Computed values

compound, space group, functional, atomic volume [Å3/atom]
GaCuNiSc, "F-43m, No. 216", r²SCAN, 13.9